compound, symmetry, system, functional, initial modulus of elasticity [GPa]
CuI, F-43m, "in tension along [100], other stresses relaxed", r²SCAN, 25.8
rhombohedral GeTe, R3m, "polar rhombohedral phase, uniaxial tensile stress along [2-1-10], lateral stresses relaxed", r²SCAN, 65
hexagonal Pd2Si, P-62m, "Fe2P-type crystal, [10-10] tensile test, cell otherwise free to relax", r²SCAN, 101